Simulation summary

Calculations on gaseous Ir(NMe2)⁻ (doublet, anion of: (dimethylamido)iridium) with B2GP-PLYP-D3(BJ)//ωB97X-D3(BJ) (remark: spin-contaminated) yield an E_elec(S = 3/2) − E_elec(S = 1/2) of 0.19 eV.

Calculations on gaseous MoOCl(NEt2)⁻ (doublet, anion of: chloro(diethylamido)oxomolybdenum) with r2SCAN-D4//ωB97X-D3(BJ) yield an E_elec(S = 3/2) − E_elec(S = 1/2) of 0.11 eV.